With PBEsol, we obtain for delafossite CuInO2 (1.5 GPa) a computed direct gap E_g,dir of 0.821 eV.